Q: What does DFT (LDA) give for PdNi3 [Fm-3m]?
A: The density of states within about 0.2 eV of the Fermi energy is 1.870 states/eV per atom, the spin polarization ratio near the Fermi energy is -54.21 % and the maximum site-projected spin moment is 0.586 μB.

Q: What does AM05 give for TiCoNiSi6 [P3m1] (-2% uniaxial strain along [1-100]) (remark: doubtful: the average over energy may be far from the value at the Fermi level itself, and can even change the other way)?
A: The density of states within about 0.2 eV of the Fermi energy is 0.246 states/eV per atom.

Q: What does revPBE+D3(BJ) give for Sn2Cu3Ag3 [Pmm2] (+0.75% biaxial strain in the (001) plane)?
A: The density of states within about 0.2 eV of the Fermi energy is 0.255 states/eV per atom.

Task: estimate the DFT (PBE) result for BaIr2P2 [I4/mmm].
Answer: density of states within about 0.2 eV of the Fermi energy 0.510 states/eV per atom

Q: What does WC give for TiHfSi2 [P21/m] (-2.4% uniaxial strain along [100])?
A: The density of states within about 0.2 eV of the Fermi energy is 0.271 states/eV per atom.

Q: What does DFT (PBEsol) give for Ni3FeMn2 [Pmmm] (+4.5% shear strain between [010] and [100])?
A: The density of states within about 0.2 eV of the Fermi energy is 0.996 states/eV per atom, the spin polarization ratio near the Fermi energy is -22.55 %, the maximum site-projected spin moment is 3.268 μB, the strain energy is 8.621 meV per atom and the shear stress is 5.356 GPa.

Q: What does DFT (PBE) give for WRuO5 [Amm2] (+0.75% biaxial strain in the (010) plane)?
A: The density of states within about 0.2 eV of the Fermi energy is 0.265 states/eV per atom.

Q: What does WC give for TaHfCSi [R3m]?
A: The density of states within about 0.2 eV of the Fermi energy is 0.662 states/eV per atom and the average band velocity magnitude at EF is 3.921 10⁵ m/s.

Q: What does WC give for WTiNa2O6 [P4/mmm]?
A: The density of states within about 0.2 eV of the Fermi energy is 0.071 states/eV per atom.

Q: What does DFT (LDA) give for ZrHfN2 [P4/mmm] (-2% biaxial strain in the (001) plane)?
A: The density of states within about 0.2 eV of the Fermi energy is 0.290 states/eV per atom, the average band velocity magnitude at EF is 10.49 10⁵ m/s, the strain energy is 22.46 meV per atom and the avg. in-plane stress (+ = tension) is -16.11 GPa.

Task: estimate the DFT (PBE) result for SnPdAg2 [Pm].
Answer: density of states within about 0.2 eV of the Fermi energy 0.396 states/eV per atom

Q: What does DFT (PBE) give for Ni2Ga3 [P-3m1]?
A: The density of states within about 0.2 eV of the Fermi energy is 0.288 states/eV per atom.